Calculated properties

When substitutional Pd (Mo site) at the 1/2⟨111⟩ dislocation of screw character in molybdenum (Im-3m, cubic) (Burgers vector 1/2⟨111⟩, line along ⟨111⟩, one defect per 8.1 Å of line) is calculated with DFT (PBEsol), the nearest-neighbor distance of Pd at the dislocation core is 2.67 Å, the net charge of Pd at the dislocation core from Löwdin population analysis is 0.26 e, the distance r from the core center, most stable site is 1.6 Å and the excess Voronoi volume of its most stable site in the clean dislocation core is 3.3 %.